Crystal & Symmetry & Functional & Result & experimental value \\
\hline
ZrHf3C4 & Pmmm & r2SCAN & volumetric mass density 11.12 g cm⁻³; mean distance to the closest neighbouring atom 2.320 Å; lattice parameter a 3.290 Å; cell length b 4.654 Å; unit cell dimension c 6.581 Å; mean Hf-site bond distance (CN = 6) 2.324 Å & - \\
delta-LiAlO$_{2}$ & - & r2SCAN & volumetric mass density 3.544 g cm⁻³; mean distance to the closest neighbouring atom 1.893 Å; lattice parameter a 3.862 Å; unit cell dimension c 8.283 Å; mean Al-site bond distance (CN = 6) 1.920 Å & density = 3.51 g/cm³ (δ), a = 3.887, c = 8.3 Å (δ) \\
trigonal YScAlN$_{3}$ & P3m1, No. 156 & PBEsol & volumetric mass density 4.996 g cm⁻³; mean distance to the closest neighbouring atom 2.210 Å; lattice parameter a 3.180 Å; unit cell dimension c 7.701 Å; mean Al-site bond distance (CN = 6) 2.149 Å & - \\
tetragonal Ti$_{2}$PtAl & P4/mmm, No. 123 & PBEsol & volumetric mass density 8.483 g cm⁻³; mean distance to the closest neighbouring atom 2.725 Å; lattice parameter a 3.355 Å; unit cell dimension c 5.528 Å; mean Pt-site bond distance (CN = 8) 2.731 Å & - \\